r²SCAN with spin-orbit coupling in second variation run on Mn7OsIr2Ga2 (P-4m2) finished: orbital magnetic moment of the most magnetic atom (r2SCAN) = 0.038 Bohr magnetons